Calculated properties

Si (top layer: 28.5 nm, [P] = 3.1×10¹⁹ cm⁻³, substrate: [B] = 2×10¹⁷ cm⁻³, anneal: 0.028 s at 1250 °C)
functional: r2SCAN solubility by mass action in a pair-diffusion simulation
active dopant at the surface: 3.06 10¹⁹ cm⁻³

P-doped Ge wafer (1×10¹⁷ at./cm³) with a 30 nm Ga-doped surface layer (4×10²⁰ at./cm³) after thermal processing at 700 °C for 0.3 sec
functional: VASP (LDA)
active dopant at the surface: 32.6 10¹⁹ cm⁻³